Simulation summary

Crystal  Space group  Method  Transverse sound velocity vt of the polycrystalline aggregate [km/s]  Debye temperature from elastic constants [K]
cesium rubidium gold bromide (Cs5RbAu2Br4)  C2, #5  MACE-MPA-0 (machine-learned potential)  1.049  95.96
lanthanum indium selenide (LaInSe2)  Pmn21, #31  HSE06  2.193  242.1
ZnCd3Te3S  Cm, #8  GGA-PBEsol  1.730  186.3
scandium tantalum oxide (ScTaO4)  Cmmm, #65  SG4  3.736  544.8